Calculated properties

the Σ37 (743)[-111] symmetric tilt grain boundary in diamond-cubic Si / HSE06 (remark: from thin grains and few k-points, so it can be tenths of an eV off; may depend on the cell's size) / computed band gap 1.40 eV / highest occupied eigenvalue relative to the bulk VBM -0.10 eV / lowest unoccupied level relative to the bulk CBM 0.16 eV
hexagonal gallium nitride (GaN) (P6₃mc), wurtzite-type, equal biaxial tensile strain parallel to (112̄0), out-of-plane lattice parameter optimized / r2SCAN (remark: on a k-mesh that may miss the band edges) / computed band gap at 0% biaxial strain 2.31 eV / computed band gap at 0.8% biaxial strain 2.17 eV / computed band gap at 2% biaxial strain 1.95 eV / computed band gap at 4% biaxial strain 1.57 eV / computed band gap at 6% biaxial strain 1.18 eV / computed band gap at 8% biaxial strain 0.81 eV
cubic Ge (Fd3̄m), [111] tensile test under a steady hydrostatic tensile preload of 2 GPa, otherwise free to deform, stress and strain zeroed after preloading / HSE06 on r²SCAN geometries (remark: on a coarse k-mesh that may miss the band edges) / energy gap Eg at the strain of maximum r2SCAN stress 0.00 eV
cubic calcium fluoride (CaF₂) (Fm3̄m), fluorite structure, uniaxial tension along [100], all other stress components relaxed / HSE06 on r²SCAN geometries (remark: past the first instability in r2SCAN; on a coarse k-mesh that may miss the band edges) / energy gap Eg at the strain of maximum r2SCAN stress 4.09 eV
the Σ9 (111)/(-1-15)[1-10] asymmetric tilt grain boundary in rock-salt MgO / HSE06 (remark: from thin grains and few k-points, so it can be tenths of an eV off; the two grains' band edges are offset, which narrows the gap) / computed band gap 4.88 eV / highest occupied eigenvalue relative to the bulk VBM 0.15 eV / lowest unoccupied level relative to the bulk CBM -1.44 eV
SiO2 (P3121), α-quartz structure, in biaxial tension in (0001), equal strains in the plane, free along its normal / HSE06 on r²SCAN geometries (remark: past the first instability in r2SCAN; on a coarse k-mesh that may miss the band edges) / energy gap Eg at the strain of maximum r2SCAN stress 0.81 eV
aluminum nitride (AlN) (P6₃mc), ordered alloy formed by replacing 1 out of every 8 Al atoms with B, WZ structure, P3m1 Al₇BN₈ cell, charge state q = 0, tension ∥ [0001], other σij = 0 / r2SCAN (remark: on a k-mesh that may miss the band edges; past the peak, where the crystal may have given way) / computed HOMO–LUMO gap under 9.1% tensile strain (zero if the dopant introduces carriers) 3.79 eV
the (201)[010] symmetric tilt grain boundary in rutile TiO2 / HSE06 (remark: from thin grains and few k-points, so it can be tenths of an eV off; the two grains' band edges are offset, which narrows the gap; may depend on the cell's size) / computed band gap 2.86 eV / highest occupied eigenvalue relative to the bulk VBM -0.10 eV / lowest unoccupied level relative to the bulk CBM 0.11 eV
free-standing monolayer WSSe (Janus 2H) / G0W0@r²SCAN / computed band gap 2.54 eV
hexagonal CSi (P6₃mc), 4H, uniaxial compressive stress along [101̄0] / r2SCAN (remark: on a coarse k-mesh that may miss the band edges) / energy gap Eg at the strain of maximum r2SCAN stress 0.00 eV
Σ5 (210)[001] symmetric tilt grain boundary in rutile SnO2 / HSE06 (remark: from thin grains and few k-points, so it can be tenths of an eV off; the two grains' band edges are offset, which narrows the gap; may depend on the cell's size) / computed band gap 2.77 eV / highest occupied eigenvalue relative to the bulk VBM -0.01 eV / lowest unoccupied level relative to the bulk CBM -0.12 eV
cubic C (Fd3̄m), uniaxial tension along [100] superimposed on a constant hydrostatic pressure of 4 GPa, other stress components relaxed, stress and strain relative to the hydrostatic state / r2SCAN (remark: past the first instability in r2SCAN; on a coarse k-mesh that may miss the band edges) / energy gap Eg at the strain of maximum r2SCAN stress 0.00 eV